DFT results

Calculations on the initial uptake of tetrakis(dimethylamido)hafnium after the inhibitor (dimethylamino)trimethylsilane (100 Pa; a full layer wherever it stays) on bare (001) face of TiSi2 in the C54 structure versus a-HfO2 with an areal OH density of 6.7 nm⁻² (precursor pressure of 10 Pa) with transition-state theory on optB88-vdW//r²SCAN+rVV10 (no better than guessing on published processes) (remark: r2SCAN+rVV10 missed its lab check on sticking probabilities; first steps on ideal surfaces, not a film's selectivity; one patch of a glass that a learned potential made; the limits are for a further step that takes 1 s or no time; the slab has a lower form; this approach missed its lab check on selectivity; uptake on HfO2 is rough; uptake on TiSi2(001) is rough) yield a lower limit of log10(uptake rate on TiSi2(001) / uptake rate on HfO2) at 150 °C of -12.5, a lower limit of log10(uptake rate on TiSi2(001) / uptake rate on HfO2) at 250 °C of -10.1, a log10(r_TiSi2(001)/r_HfO2) upper bound (150 °C) of 0.4 and a log10(r_TiSi2(001)/r_HfO2) upper bound (250 °C) of 0.1.